First-principles data

We ran r2SCAN+SOC on Fe<sub>5</sub>RhIr<sub>2</sub> (space group I4/mmm) and found that its orbital moments (spins along c, Rh) is 0.060 μB, its orbital moments (spins along c, Ir) is 0.132 μB, its orbital moments (spins along a, Rh) is 0.070 μB and its orbital moments (spins along a, Ir) is 0.116 μB.